According to B3LYP-D4/C-PCM, scission of the In-O linkage in In(OH)2(H2O)-OZn(OH)(H2O)2, a cluster model for an oxide containing In, Ga, Zn or Sn such as IGZO or ITO, by HCl in water (with 3 extra waters treated explicitly, 1 mol L⁻¹ preassembled etchant, metal first coordinates the incoming group) (remark: this method missed its lab check; the metal has fewer neighbors than in many solids, so may react far more easily than its film; the metal may hold too few waters; ωB97M-V's barriers on metals are below measured ones; forms with a further bridge, which can be much lower, were left out) has a rise in G at 25 °C evaluated between the same two points as the ωB97M-V barrier of 39.1 kJ mol⁻¹.